Calculated properties

## ZrS2I2 (space group C2/m, no. 12), two-dimensional crystal, 2 monolayers
r²SCAN+D3(BJ) results
electron affinity (EA): 4.6 eV

## Zr2SSe3 (space group Pmn21), sheet, 1 layer
r²SCAN+D3(BJ) results
electron affinity (EA): 5.2 eV

## Sc3InGaN5 (space group Imm2, no. 44), (0 1 0) slab, 6.8-Å-thick slab
DFT (PBEsol) results
electron affinity (EA): 3.2 eV

## ferroelectric orthorhombic HfO2, (1 1 0) slab, 10.9-Å-thick slab
HSE06 hybrid DFT results
electron affinity (EA): 1.4 eV
observed: HfO2 (phase not stated): electron affinity = 2.5 eV

## ScCuOS (space group R-3m, no. 166), (11-20) slab, 7.2-Å-thick slab
r²SCAN+rVV10 results
electron affinity (EA): 3.8 eV

## LaLuO3 (space group P63/mmc, no. 194), (11-20) slab, 7.6-Å-thick slab
WC results
remark: doubtful: the pseudopotential, basis or grid may have caused an error
electron affinity (EA): 1.3 eV

## LiScI4 (space group C2/m, no. 12), two-dimensional crystal, 4 monolayers
MS2 results
electron affinity (EA): 4.4 eV

## YbF3, (010) thin film, thickness of about 10 Å, with substitution of the outermost F by H
r2SCAN meta-GGA results
remark: 4f levels left out
electron affinity (EA): 3.6 eV